Computed values

crystal  space group  case  method  result
lithium oxide  Pnma, No. 62  +3% biaxial strain parallel to (100)  SevenNet-l3i5+D3(BJ) (machine-learned potential)  strain energy 6.891 meV/atom; avg. in-plane stress (+ = tension) 4.642 GPa
AgLi2IrH6  P-3m1  -0.5% biaxial strain in the (0001) plane  GGA-PBEsol  strain energy 0.180 meV/atom; avg. in-plane stress (+ = tension) -0.401 GPa
AuSbO2  R-3m  -3% biaxial strain in the (0001) plane  AM05  strain energy 8.535 meV/atom; avg. in-plane stress (+ = tension) -2.562 GPa
hexagonal diamond silicon  P63/mmc, No. 194  +0.75% [0001]/[1-100] shear strain  LDA  strain energy 0.168 meV/atom; τ 0.367 GPa
wurtzite indium nitride  -  +2.25% biaxial strain parallel to (0001)  r²SCAN  strain energy 11.89 meV/atom; avg. in-plane stress (+ = tension) 5.434 GPa
InAlO3  R3c, No. 161  under biaxial strain of -1.5% in the (0001) plane, other dimensions fixed  PET-MAD-S 1.6 (machine-learned potential)  strain energy 8.227 meV/atom; avg. in-plane stress (+ = tension) -8.857 GPa
CdBiAsO5  P-1, No. 2  +3% biaxial strain parallel to (001)  MACE-MPA-0 (machine-learned potential)  strain energy 7.229 meV/atom; avg. in-plane stress (+ = tension) 2.350 GPa
Ba3Mg2Cu2As4  P-3m1, No. 164  +1% strain applied along the [11-20] axis  PET-OMAD-S (machine-learned potential)  strain energy 0.633 meV/atom; axial stress under uniaxial loading (tensile positive) 0.802 GPa
Ag2VPO6  C2/m  +1% biaxial strain in the (100) plane  r²SCAN  strain energy 1.330 meV/atom; avg. in-plane stress (+ = tension) 2.045 GPa
C4Cl3CoO4Si  R3, No. 146  +0.75% strain applied along the [11-20] axis  CHGNet 0.3.0+D3(BJ) (machine-learned potential)  strain energy -0.063 meV/atom; axial stress under uniaxial loading (tensile positive) 0.026 GPa
double perovskite LiLa2TaO6  -  +2.4% [100]/[010] shear strain  PET-OMAD-S+D3(BJ) (machine-learned potential)  strain energy 1.147 meV/atom; τ 1.188 GPa
ordered Hg0.75Zn0.25S0.5Te0.5  P3m1, No. 156  under biaxial strain of +2.4% in the (0001) plane, other dimensions fixed  OFR2  strain energy 10.23 meV/atom; avg. in-plane stress (+ = tension) 2.364 GPa